First-principles data

slab model of the monoclinic HfO2 (-111) surface (P21/c, free-standing, 6 cation layers), adsorbate-free, 1 Ba substituted for Hf and 1 O removed per 44 Å² cell, Ba one cation layer below the outermost by one-shot HSE06 on r²SCAN+rVV10 orbitals and geometries (remark: the same calculation in r2SCAN+rVV10 missed its lab check) => segregation energy from the film's middle (negative if favorable) -0.272 eV per Ba
gas-phase dissociation SnH(NMe2)⁺ → Sn(NMe2)⁺ + H by ωB97M-V//ωB97X-D3(BJ) (remark: not checked against measurements) => reaction energy for dissociation at 0 K 1.32 eV
*Al(C2H5)3 decomposition to *Al(C2H5)2 + *C2H5 over the Al-terminated (001) facet of θ-phase CuAl2 with C2H5 preadsorbed at 4.1 nm⁻², lateral cell area: 1.46 nm² by harmonic transition-state theory on r²SCAN+rVV10//rev-vdW-DF2 (remark: the same calculation in rev-vdW-DF2 missed its lab check on clean surfaces' barriers; the layer rearranges into a higher form than its reference, and a lower one may exist; getting through the layer probably has a higher barrier; may be too fast, as any rise to the separated fragments isn't counted) => log₁₀ of the reaction probability per gas-surface collision at 300 °C, without blocking by the layer -5.1
the transition state of the gas-phase ligand exchange HfCl4 + Al(C2H5)3 → Hf(C2H5)Cl3 + Al(C2H5)2Cl, singlet path, step 2 of 2 by ωB97X-D3(BJ) => Hf-Cl internuclear distance for the bond broken in going from reactants to products 2.76 angstrom, Hf-Cl MBO (bond broken on reaction) 0.35, Al-C internuclear distance for the bond broken in going from reactants to products 3.35 angstrom, Al-C MBO (bond broken on reaction) 0.04, hafnium–carbon distance for the bond that the reaction forms 2.20 angstrom, Hf-C MBO (bond formed on reaction) 1.02
diamond cubic silicon (Fd-3m), (O_{i} + Sb_{Si}) complex, charge +1, atom: Si with 1 O at 1.60 Å, 2 Si at 2.31 Å and 1 Sb at 2.55 Å, 1.6 Å from the defect by HSE06 ΔSCF on r²SCAN geometries (remark: such values missed their lab check; one k-point can split like atoms by about 0.3 eV; the frozen core may make Si's shifts 10 to 20% too large) => ΔBE(Si 2p) vs. defect-free bulk 1.20 eV
amorphous In-Ga-Zn-O (In:Ga:Zn = 4:1:1), O atom (neighbours In at 2.13 Å (which has 5 O), In at 2.17 Å (6 O), In at 2.19 Å (5 O), In at 2.19 Å (6 O); 2.37 Å from the defect) at an O vacancy holding one H (charge +1; as H on metal; the missing O was bonded to 4 In; nearest metals In at 2.0 Å, In at 2.3 Å, In at 2.6 Å, In at 2.6 Å and In at 3.5 Å) by LAK on r²SCAN geometries (remark: such values missed their lab check; a learned potential made the glass) => C_Q (e²qQ/h) of ¹⁷O 1.64 MHz, quadrupolar asymmetry parameter ηQ 0.51
hydroxylated α-cristobalite SiO2(101) surface with a single-silanol density of 4.9 OH/nm², etch step (*CH2)2(*O)SiF + H(g) → (*CH2)(*O)SiF• + *CH3 (H• breaking the Si-C back bond, from the C side; CH2 in place of two of the site's O neighbours), A = 1.63 nm² per surface cell by rev-vdW-DF2//r²SCAN+rVV10 (remark: r2SCAN+rVV10 missed its lab check on barriers; semilocal DFT tends to lower or remove radicals' barriers; the product probably lies well above its usual form) => backward reaction barrier 1.29 eV
aqueous cleavage of the B-N bond of B(OH)2-NHBH2 (a cluster model of boron nitride) by F⁻, microsolvated by 3 extra waters, 1 mol/L etchant, associative route by ωB97M-V/SMD//B3LYP-D4 (remark: this method missed its lab check) => reactant complex (RC) electronic energy relative to infinitely separated reactants -44.1 kJ/mol, relative electronic energy of TS1 (B–F bond forming, separated reactants = 0) -13.1 kJ/mol, ΔE_elec of the intermediate (adduct) vs. separated reactants -42.4 kJ/mol, relative electronic energy of transition state 2 (B-N scission and H transfer, separated reactants as zero) 53.8 kJ/mol, electronic energy of the product complex relative to the isolated reactants -71.2 kJ/mol
m-zirconia, Ag_{i} by HSE06 (remark: a lower state may be missing; less sure for a partly filled d or f shell; the host's gap may be too narrow; this method missed its lab check) => trap level Et − Ev (3+/2+) 1.29 eV, trap depth Ec − Et (3+/2+) 3.97 eV, trap level Et − Ev (2+/+) 1.60 eV, trap depth Ec − Et (2+/+) 3.67 eV, trap level Et − Ev (+/-) 4.64 eV, trap depth Ec − Et (+/-) 0.62 eV
splitting of adsorbed C2 into 2 adsorbed carbon atoms on the (110) face of IrAl terminated by aluminum and iridium by rev-vdW-DF2 (remark: not checked against measurements) => energy change of the surface reaction, each species adsorbed on its own 1.36 eV
ZrN (zirconium nitride) (Fm-3m), Li diffusion via vacancies, occupying the Zr lattice site, associated with a missing Zr atom by PBEsol on r²SCAN geometries (remark: not checked against measurements; activation energies built on it missed their lab check) => migration barrier in all three dimensions 3.48 eV, E_saddle,max (solute hops) − E_min (solute–vacancy pair) 1.33 eV
In substituting for one W atom at a depth of 5.1 Å in Si-terminated tetragonal WSi2(112) by RPBE on rescaled rev-vdW-DF2 geometries (remark: the same calculation in rev-vdW-DF2 missed its lab check on pure metals) => substitutional impurity formation energy (μ_In set by gaseous InH3 minus 3/2 H2, μ_W by bulk solid W) 2.44 eV